Q: What does r2SCAN meta-GGA give for rock-salt gallium nitride?
A: The lattice thermal conductivity in its best direction at 300 K by the Boltzmann equation in r2SCAN is 10.82 W/(m K).

Q: What does r2SCAN meta-GGA give for rock-salt magnesium sulfide?
A: The lattice thermal conductivity in its best direction at 300 K by the Boltzmann equation in r2SCAN is 16.96 W/(m K).

Task: estimate the r2SCAN+rVV10 result for Sb<sub>2</sub>TeCl (R-3m).
Answer: lattice thermal conductivity in its best direction at 300 K by the Boltzmann equation in r2SCAN 2.33 W/(m K) and rise in the lattice thermal conductivity in r2SCAN with dispersion forces at 300 K with one isotope of each element 0.52 %

Task: estimate the r2SCAN meta-GGA result for the potassium antimonide KSb (P2<sub>1</sub>/c).
Answer: lattice thermal conductivity in its best direction at 300 K by the Boltzmann equation in r2SCAN 0.85 W/(m K)

Task: estimate the r2SCAN meta-GGA result for Ra<sub>3</sub>Co(CN)<sub>3</sub> (P6<sub>3</sub>/m).
Answer: lattice thermal conductivity in its best direction at 300 K by the Boltzmann equation in r2SCAN 4.07 W/(m K)

Task: estimate the r2SCAN+rVV10 result for Sr3AlSb3 (Cmce).
Answer: lattice thermal conductivity in its best direction at 300 K by the Boltzmann equation in r2SCAN 1.75 W/(m K)

Q: What does r2SCAN meta-GGA give for In7GaO12 (C2/c)?
A: The lattice thermal conductivity in its best direction at 300 K by the Boltzmann equation in r2SCAN is 9.65 W/(m K) and the rise in the lattice thermal conductivity in r2SCAN at 300 K with one isotope of each element is 0.09 %.

Q: What does r2SCAN meta-GGA give for chalcopyrite BeSiAs<sub>2</sub> (I-42d)?
A: The lattice thermal conductivity in its best direction at 300 K by the Boltzmann equation in r2SCAN is 124.73 W/(m K) and the rise in the lattice thermal conductivity in r2SCAN at 300 K with one isotope of each element is 1.0 %.

Q: What does r2SCAN meta-GGA give for HgZn3Te4 (Pmn21)?
A: The lattice thermal conductivity in its best direction at 300 K by the Boltzmann equation in r2SCAN is 2.95 W/(m K) and the rise in the lattice thermal conductivity in r2SCAN at 300 K with one isotope of each element is 1.2 %.

Task: estimate the r2SCAN+rVV10 result for zirconium trisulfide (ZrS<sub>3</sub>) (P2<sub>1</sub>/m).
Answer: lattice thermal conductivity in its best direction at 300 K by the Boltzmann equation in r2SCAN 23.22 W/(m K)

Q: What does r2SCAN meta-GGA give for KMgAsO<sub>4</sub> (R-3)?
A: The lattice thermal conductivity in its best direction at 300 K by the Boltzmann equation in r2SCAN is 5.13 W/(m K).

Task: estimate the r2SCAN meta-GGA result for MgZn3O4 (Cm).
Answer: lattice thermal conductivity in its best direction at 300 K by the Boltzmann equation in r2SCAN 32.00 W/(m K) and rise in the lattice thermal conductivity in r2SCAN at 300 K with one isotope of each element 7.8 %

Q: What does r2SCAN meta-GGA give for KNa<sub>2</sub>AsO<sub>4</sub> (I-42m)?
A: The lattice thermal conductivity in its best direction at 300 K by the Boltzmann equation in r2SCAN is 2.74 W/(m K).

Q: What does r2SCAN meta-GGA give for the cadmium beryllium telluride Cd<sub>4</sub>BeTe<sub>5</sub> (I-4)?
A: The lattice thermal conductivity in its best direction at 300 K by the Boltzmann equation in r2SCAN is 4.05 W/(m K).

Q: What does r2SCAN meta-GGA give for chalcopyrite BeSnP<sub>2</sub> (temperature: 300, grain: 1000)?
A: The lattice thermal conductivity in its best direction at 300 K by the Boltzmann equation in r2SCAN is 36.82 W/(m K), the mean lattice thermal conductivity with one isotope of each element at 300 K by the Boltzmann equation in r2SCAN is 42.05 W/(m K), the share of the heat-carrying phonons' scattering that is by four-phonon collisions at 300 K by the Boltzmann equation in r2SCAN is 6.9 %, the free path beyond which half of the heat is carried at 300 K by the Boltzmann equation in r2SCAN is 425.9 nm, the lattice thermal conductivity along a at 300 K by the Boltzmann equation in r2SCAN is 36.82 W/(m K) and the lattice thermal conductivity along b at 300 K by the Boltzmann equation in r2SCAN is 36.82 W/(m K).

Task: estimate the r2SCAN meta-GGA result for Li7SbO6 (R3).
Answer: lattice thermal conductivity in its best direction at 300 K by the Boltzmann equation in r2SCAN 6.01 W/(m K)

Q: What does r2SCAN meta-GGA give for perovskite neodymium scandate?
A: The lattice thermal conductivity in its best direction at 300 K by the Boltzmann equation in r2SCAN is 5.58 W/(m K).

Q: What does r2SCAN+rVV10 give for the lead gallium oxide PbGa<sub>2</sub>O<sub>4</sub> (Ama2)?
A: The lattice thermal conductivity in its best direction at 300 K by the Boltzmann equation in r2SCAN is 1.49 W/(m K).

Task: estimate the r2SCAN+rVV10 result for Sr<sub>2</sub>PBr (R-3m).
Answer: lattice thermal conductivity in its best direction at 300 K by the Boltzmann equation in r2SCAN 2.88 W/(m K)

Q: What does r2SCAN+rVV10 give for ordered MoTe<sub>0.5</sub>Se<sub>1.5</sub> (P3m1)?
A: The lattice thermal conductivity in its best direction at 300 K by the Boltzmann equation in r2SCAN is 38.55 W/(m K).

Q: What does r2SCAN+rVV10 give for Te2BrCl (C2/m)?
A: The lattice thermal conductivity in its best direction at 300 K by the Boltzmann equation in r2SCAN is 1.83 W/(m K).

Q: What does r2SCAN meta-GGA give for the mercury beryllium selenide HgBeSe<sub>2</sub> (I-42d) (temperature: 300)?
A: The lattice thermal conductivity in its best direction at 300 K by the Boltzmann equation in r2SCAN is 1.60 W/(m K), the mean lattice thermal conductivity with one isotope of each element at 300 K by the Boltzmann equation in r2SCAN is 1.55 W/(m K), the share of the heat-carrying phonons' scattering that is by four-phonon collisions at 300 K by the Boltzmann equation in r2SCAN is 26.0 %, the free path beyond which half of the heat is carried at 300 K by the Boltzmann equation in r2SCAN is 70.7 nm, the lattice thermal conductivity along a at 300 K by the Boltzmann equation in r2SCAN is 1.60 W/(m K) and the lattice thermal conductivity along b at 300 K by the Boltzmann equation in r2SCAN is 1.60 W/(m K).

Q: What does r2SCAN meta-GGA give for the strontium arsenide Sr<sub>3</sub>As<sub>4</sub> (Fdd2)?
A: The lattice thermal conductivity in its best direction at 300 K by the Boltzmann equation in r2SCAN is 1.73 W/(m K).

Task: estimate the r2SCAN+rVV10 result for chalcopyrite zinc silicon arsenide (I-42d).
Answer: lattice thermal conductivity in its best direction at 300 K by the Boltzmann equation in r2SCAN 23.79 W/(m K)